DFT results

According to DFT (r2SCAN), monoclinic Tl2CO3 in C2/m, monoclinic (biaxially strained by +1.5% in the (010) plane) has a longest center-to-vertex distance in the C coordination polyhedron of 1.304 Å and a relative change in the (010) interplanar spacing of -1.196 %.
According to PET-MAD-S 1.6 (machine-learned potential), rhombohedral In2Ga3SbAs4 in R3m, rhombohedral (remark: without LO-TO splitting) has a top zone-centre optical mode of 264 cm⁻¹.
According to DFT (PBEsol), trigonal RuCo2Si6 in P-3m1, trigonal (biaxially strained by +2% in the (11-20) plane) (remark: doubtful) has an energy difference ΔE with respect to the unstrained lattice of 8.571 meV atom⁻¹.
At the DFT (PBEsol) level, monoclinic Si3Ge3N8 in Pm, monoclinic shows a volume of 11 Å³ per atom.
According to DFT (r2SCAN), ZrGeO4 in P4/nbm has a formation energy from the elements of -2.8 eV atom⁻¹.
At the rev-vdW-DF2 level, TaNbN2 in P-6m2 (-1.5% biaxial strain in the (0001) plane) shows a density of states within about 0.2 eV of the Fermi energy of 0.174 states/eV per atom and a mean Fermi velocity ⟨vF⟩ of 4.317 10⁵ m/s.
According to PET-OMAD-S (machine-learned potential), trigonal ZrWNbC3 in P3m1, trigonal has a softest optical mode frequency at q = 0 (negative if unstable) of 110.0 cm⁻¹.
According to DFT (PBEsol), monoclinic Co2GeSi in P2_1, monoclinic (sheared by +4.5% between the [001] and [010] axes) has a mean nearest-neighbour distance of 2.313 Å, a minimum distance from Si to its nearest neighbors of 2.277 Å and a longest center-to-vertex distance in the Si coordination polyhedron of 2.857 Å.